First-principles data

a (110)-oriented Hg3Zn3Se4S2 surface (I-42d) was studied in DFT (r2SCAN), where its ionization energy equals 5.81 eV.
a (001)-oriented PbFCl-type neodymium oxychloride surface was studied in DFT (r2SCAN) (remark: 4f levels left out), where its ionization energy equals 7.54 eV.
Within r²SCAN+rVV10, a (001)-oriented CdAl2SeS3 surface (Pnma) is found to have an ionization energy of 6.37 eV.
a (11-20)-oriented sulphur hexafluoride surface (P-3m1) was studied in r²SCAN+rVV10, where its ionization energy equals 10.59 eV.
a (010)-oriented PbGd2ZrO7 surface (Imma) was studied in DFT (r2SCAN), where its ionization energy equals 5.61 eV.
Within r²SCAN+rVV10, a (110)-oriented Sr2InSb2F surface (P42/mcm) is found to have an ionization energy of 3.53 eV.
The (110) surface of Ca2LaGeS4Cl3 (Cmc21) was studied in DFT (r2SCAN), where its ionization energy equals 6.56 eV.
Within r²SCAN+rVV10, the (0001) surface of BiSiS3 (R-3) is found to have an ionization energy of 6.09 eV.